Calculated properties

When V₃N (P6₃22) is calculated with RPA@r2SCAN, the formation energy is -0.68 eV per atom.
When BaLaAuO4 (I4mm) is calculated with DFT-PBEsol, the formation energy is -1.96 eV per atom.
We ran DFT (LDA) on HfMo₃C₂N₂ (P3m1) (remark: doubtful: it includes the strain energy of another functional's geometry) and found that its formation energy is -0.57 eV per atom.
We ran OFR2 on KSc₂NbO₆ (R3) and found that its formation energy is -3.07 eV per atom.